Simulation summary

With DFT-HSE06, we obtain for Hf on Al's site next to a vacancy of Al in alpha-Al2O3 (space group R-3c) (in its lowest form at each charge) (remark: not checked against measurements) a V_rel (q = -1, E_F = VBM) of 13.2 Å3 and an Ω_rel for q = -1 with E_F at the conduction-band minimum of 5.0 Å3.
Calculations on the beryllium-sulfur pair (Be(Si)–S(C)) in 4H-SiC (ground-state structure at each charge state q) with DFT-HSE06 (remark: not checked against measurements) yield a relaxation volume in charge state 0 of 6.6 Å3, a strain derivative of the formation energy in charge state 0 under tensile biaxial strain in the (001) plane of -171 meV/%, a dE_f/dε for uniaxial stress ∥ [100] (ε > 0 in tension, q = 0, min. over orientations) of -73 meV/% and a dE_f/dε for uniaxial stress ∥ [100] (ε > 0 in tension, q = 0, max. over orientations) of -65 meV/%.
With DFT-HSE06, we obtain for Ca on Ga's site next to interstitial Li in wurtzite GaN (space group P63mc) (in its lowest form at each charge) (remark: not checked against measurements) a relaxation volume in charge state 0 of 15.7 Å3, a strain derivative of the formation energy in charge state 0 under tensile biaxial strain in the (001) plane of -340 meV/%, a dE_f/dε for uniaxial stress ∥ [100] (ε > 0 in tension, q = 0, min. over orientations) of -119 meV/% and a dE_f/dε for uniaxial stress ∥ [100] (ε > 0 in tension, q = 0, max. over orientations) of -109 meV/%.
Calculations on the magnesium-yttrium pair (Mg(Hf)–Y(Hf)) in monoclinic HfO2 (ground-state structure at each charge state q) with DFT-HSE06 (remark: not checked against measurements) yield a V_rel (q = -1, E_F = VBM) of 6.1 Å3, an Ω_rel for q = -1 with E_F at the conduction-band minimum of 6.0 Å3, a ∂E^f/∂ε_biax, (001) plane, tensile ε > 0, q = -1, E_F = VBM of -164 meV/% and a dE_f/dε (uniaxial stress ∥ [100], tensile ε > 0, q = -1, E_F = E_VBM) of -135 meV/%.